Computed values

Compound	Functional	Remark	Rate constant k_hop(25 °C) per path, easiest direction [s⁻¹]	Rate constant k_hop(100 °C) per path, easiest direction [s⁻¹]	Rate constant k_hop(250 °C) per path, easiest direction [s⁻¹]
a single Ir adatom on one layer of pseudomorphic Cu on Ir(111)	transition-state theory on PBEsol with r²SCAN+rVV10's prefactor	not checked against measurements; the added element's arrangement is assumed	4e+09	1.4e+10	6.2e+10